Calculated properties

r²SCAN+rVV10 run on GaN(10-10), with one F on each top Ga and one H on each top N, surface N atom (bonded to H and 3 Ga; donating an H bond to F; 1.6 Å below the surface's top heavy atom; one of 6 alike) finished: r(N-H) = 1.03 Å, r(N-Ga) = 1.94 Å, H-to-acceptor separation in the H bond donated to fluorine = 2.19 Å